crystal	symmetry	system	theory	remark	result
CaIrO3	Cmcm	-	DFT-PBEsol	doubtful: two programs disagree under PBEsol	optical reflectance for 589 nm light 19.51 %; Im(ñ) at 193 nm 1.331
InGaAl8As4Sb6	Pm	-	DFT-PBEsol	-	optical reflectance for 589 nm light 40.33 %; real refractive index (589 nm) 4.358; Im(ñ) at 589 nm 0.711; real refractive index (193 nm) 0.871; Im(ñ) at 193 nm 2.274
rhombohedral Ga3In3PAs5	R3, rhombohedral	-	DFT-PBEsol	-	optical reflectance for 589 nm light 39.94 %; real refractive index (589 nm) 4.298; Im(ñ) at 589 nm 0.744; real refractive index (193 nm) 1.040; Im(ñ) at 193 nm 2.405
Ca3Sb2P	P63	-	r2SCAN+D4	-	optical reflectance for 589 nm light 34.38 %; real refractive index (589 nm) 3.750; Im(ñ) at 589 nm 0.543; real refractive index (193 nm) 1.587; Im(ñ) at 193 nm 1.690
3R-copper gallium oxide	-	vanadium incorporated on the Ga sublattice, x_V = 25%	DFT-PBEsol	-	optical reflectance for 589 nm light 22.15 %; real refractive index (589 nm) 2.713; Im(ñ) at 589 nm 0.391; real refractive index (193 nm) 1.781; Im(ñ) at 193 nm 1.104
cubic CoCr2Ge	F-43m, cubic	-	DFT-r2SCAN	doubtful	optical reflectance for 589 nm light 46.89 %; real refractive index (589 nm) 4.588; Im(ñ) at 589 nm 1.824; real refractive index (193 nm) 2.011; Im(ñ) at 193 nm 2.313
monoclinic MoW2ZrSe7S	Pm, monoclinic	-	r2SCAN+D3(BJ)	-	optical reflectance for 589 nm light 35.98 %; real refractive index (589 nm) 3.864; real refractive index (193 nm) 1.868; Im(ñ) at 193 nm 2.234
orthorhombic AgAsSe	Pnma, orthorhombic	-	mBJ	-	optical reflectance for 589 nm light 29.79 %; Im(ñ) at 589 nm 0.722; real refractive index (193 nm) 2.024; Im(ñ) at 193 nm 1.381
orthorhombic ScHfAs	Pmm2, orthorhombic	-	DFT-r2SCAN	-	optical reflectance for 589 nm light 45.84 %; real refractive index (589 nm) 2.906; real refractive index (193 nm) 1.991; Im(ñ) at 193 nm 2.310
orthorhombic SnSTe	Pmc2_1, orthorhombic	-	TASK	-	optical reflectance for 589 nm light 31.31 %; real refractive index (589 nm) 3.395; Im(ñ) at 589 nm 0.675; real refractive index (193 nm) 2.039; Im(ñ) at 193 nm 2.287
orthorhombic In2Rh3Ti	Cmmm, orthorhombic	-	DFT-r2SCAN	-	optical reflectance for 589 nm light 49.53 %; real refractive index (589 nm) 4.112; Im(ñ) at 589 nm 2.541; real refractive index (193 nm) 1.571; Im(ñ) at 193 nm 2.122
orthorhombic AuPt3B4	C222, orthorhombic	-	DFT-PBEsol	-	optical reflectance for 589 nm light 39.97 %; real refractive index (589 nm) 2.972; Im(ñ) at 589 nm 2.007; real refractive index (193 nm) 1.620; Im(ñ) at 193 nm 1.889